Simulation summary

Q: What does DFT-PBEsol give for rhombohedral ordered Mg0.2Hg0.2Zn0.6S (R3m, #160) (remark: doubtful)?
A: The static ε_r is 10.5.

Task: estimate the DFT-r2SCAN result for triclinic Ge3O2Se4 (P1, #1) (ε_biax = -1.2% in the (010) plane).
Answer: average volume per atom 22.9 A^3/atom

Task: estimate the DFT-PBEsol result for MnP (Cmcm) (remark: without LO-TO splitting).
Answer: ω_max(Γ) 484 cm⁻¹

Task: estimate the DFT-PBEsol result for tetragonal AlAsS4 (I-4, #82) (remark: without LO-TO splitting).
Answer: ω_max(Γ) 447 cm⁻¹

Task: estimate the DFT-PBEsol result for rhombohedral Ba2PdRh (R3m, #160) (uniaxially strained by +0.75% along [1-100]).
Answer: DOS near E_F (about ±0.2 eV) 0.691 states/eV per atom, ⟨v_F⟩ 2.599 10⁵ m/s, strain energy E_s 0.306 meV atom⁻¹ and uniaxial stress (tension positive) 0.347 GPa

Task: estimate the HSEsol result for TiRu4Al3 (I4/mmm).
Answer: average volume per atom 13.2 A^3/atom

Task: estimate the MACE-MPA-0 (machine-learned potential) result for monoclinic Br2HIRb4 (P2/m, #10).
Answer: average volume per atom 40.9 A^3/atom

Q: What does DFT-r2SCAN give for monoclinic LuO4W (P2/c, #13) (under an applied pressure of 5 GPa) (remark: without LO-TO splitting)?
A: The ω_max(Γ) is 859 cm⁻¹.

Task: estimate the r2SCAN+D4 result for orthorhombic AuIS2 (C2221, #20) (remark: doubtful).
Answer: static ε_r 10.8

Task: estimate the PET-OMAD-S (machine-learned potential) result for tetragonal CoSi2 (I4/mcm, #140).
Answer: lowest q = 0 optical phonon frequency ν_opt (minus sign if imaginary) 175.8 cm⁻¹

Q: What does r2SCAN+SOC give for rhombohedral Al5Mo (R-3c, #167) (remark: doubtful: it includes the strain energy of another functional's geometry)?
A: The formation energy per atom is -0.26 eV/atom.

Task: estimate the DFT-PBEsol result for rhombohedral ordered LaIn0.5Ga0.5O3 (R-3, #148).
Answer: formation energy per atom -2.68 eV/atom

Task: estimate the PET-MAD-S 1.6 (machine-learned potential) result for rhombohedral AlAs4B3 (R3m, #160) (under an applied pressure of 5 GPa).
Answer: lowest q = 0 optical phonon frequency ν_opt (minus sign if imaginary) 71.29 cm⁻¹

Task: estimate the SCAN result for tetragonal ordered Sc0.5Al0.5N (P4/mmm, #123) (under an applied pressure of 4.5 GPa).
Answer: average volume per atom 9.8 A^3/atom

Task: estimate the DFT (LDA) result for hexagonal AgRbS (P63/mmc, #194) (remark: doubtful: the gap is so narrow that the bands may be inverted).
Answer: average electron effective mass 0.06 m_0

Task: estimate the DFT-r2SCAN result for YZrTe (P4/nmm).
Answer: crystallographic density D_x 6.803 g/cm3, avg. NN distance r_NN 3.045 Å, lattice constant a 4.221 Å, c-axis lattice parameter 8.432 Å and average distance from the Y site to its 5 nearest neighbors 3.129 Å

Task: estimate the DFT (LDA) result for trigonal BaClLuO6 (P312, #149) (remark: doubtful).
Answer: average high-frequency dielectric constant 4.000 and n_avg (long-wavelength limit, mean over directions) 2.000

Q: What does PET-OMat-S (machine-learned potential) give for tetragonal Ir3Ti4V (I4/mmm, #139)?
A: The elastic constant C44 is 80.11 GPa, the Poisson's ratio (Voigt–Reuss–Hill average) is 0.322, the longitudinal sound speed in the polycrystalline material is 5.193 km/s, the polycrystalline shear wave velocity is 2.663 km/s and the Debye temperature from elastic constants is 361.0 K.

Q: What does DFT-r2SCAN give for cubic Ba2O6TaTi (Fm-3m, #225)?
A: The Poisson's ratio (Voigt–Reuss–Hill average) is 0.251, the longitudinal sound speed in the polycrystalline material is 6.569 km/s, the polycrystalline shear wave velocity is 3.788 km/s and the Debye temperature from elastic constants is 528.2 K.

Task: estimate the DFT-HSE06 result for tetragonal CuIrPt4 (I422, #97).
Answer: calculated band gap 0.00 eV

Task: estimate the optPBE-vdW result for tetragonal La2Mg3Sr (P4/mmm, #123).
Answer: formation energy per atom -0.10 eV/atom

Task: estimate the PET-MAD-S 1.6 (machine-learned potential) result for orthorhombic Au2Br6Ra (Immm, #71) (using the RaAu2Cl6 cell parameters).
Answer: lowest q = 0 optical phonon frequency ν_opt (minus sign if imaginary) -29.35 cm⁻¹

Q: What does optB88-vdW give for trigonal Mg5P4Sr (P-3m1, #164)?
A: The lowest q = 0 optical phonon frequency ν_opt (minus sign if imaginary) is 95.85 cm⁻¹.

Task: estimate the DFT-r2SCAN result for tetragonal NbRuTa2 (P4/mmm, #123) (ε_biax = -2.25% in the (100) plane).
Answer: lowest q = 0 optical phonon frequency ν_opt (minus sign if imaginary) 125.7 cm⁻¹